With r2SCAN+rVV10, we obtain for Cs2CuNbSe4 (#70) a Bader volume averaged over Cs sites of 38.9 Å3, a Bader volume averaged over Cu sites of 15.0 Å3, a Bader volume averaged over Nb sites of 15.4 Å3 and a Bader volume averaged over Se sites of 38.8 Å3.